First-principles data

GGA-PBEsol predicts that Sc3CoIn2 (P4/mmm) has a magnetic moment of 0.06 μB/atom.

optB88-vdW gives NbWMoS₆ (#8) (remark: doubtful: it includes the strain energy of another functional's geometry) a formation enthalpy of -1.14 eV per atom.

r²SCAN predicts that ZrTiAu (#107) (remark: without LO-TO splitting) has a highest Γ-point phonon frequency of 256 cm-1.

TPSSh gives ordered Ga₀.₅Al₀.₅N (#166) (under an applied pressure of 1.5 GPa) a calculated energy band gap of 3.44 eV.